Calculations on a β-Ga2O3 film (C2/m phase, (010) orientation, free-standing, 10 cation layers) (7 adsorbed H2O per face per 69 Å² surface unit cell, indices based on a 12.2 × 3.0 × 5.8 Å unit cell) with LDA on r2SCAN+rVV10 geometries (remark: not checked against measurements) yield an energy relative to the bulk β (C2/m) phase and free H2O at 0 K of -215.7 meV per cation.